| crystal | symmetry | theory | lattice thermal conductivity κa at 300 K from r2SCAN BTE calculations [W/m-K] | κL along b at 300 K (r2SCAN, phonon BTE) [W/m-K] | r2SCAN BTE lattice thermal conductivity along c at 300 K [W/m-K] | thermal-conductivity-weighted median phonon mean free path at 300 K from r2SCAN BTE calculations [nm] | directionally averaged lattice thermal conductivity κl at 300 K for a monoisotopic composition (Peierls–Boltzmann equation, r2SCAN) [W/m-K] | Γ_4ph/Γ_total of heat-carrying phonons at 300 K (r2SCAN, BTE) [%] | measured |
|---|---|---|---|---|---|---|---|---|---|
| SnGeTe2 | P63mc | r2SCAN+rVV10 | 4.41 | 4.41 | 0.67 | 34.1 | 3.22 | 7.5 | - |
| GaN | P42/mnm | DFT-r2SCAN | 138.32 | 138.32 | 198.89 | 766.8 | 170.56 | 4.4 | GaN (P63mc): thermal conductivity 2 W/(cm K), or 200 W/(m K) (single crystal, 1e+18 carriers per cm³, in the basal plane, 298 K, n-type, laser flash); GaN (wurtzite, P63mc): thermal conductivity 225 W/(m K) (along c, low defect density, natural isotopes) |
| ZnAlBS4 | I-4 | DFT-r2SCAN | 13.29 | 13.29 | 16.36 | 200.3 | 14.67 | 5.1 | - |
| cubic Sr6Sn2NF | Fm-3m, #225 | r2SCAN+rVV10 | 1.72 | 1.72 | 1.72 | 6.3 | 1.72 | 15.3 | - |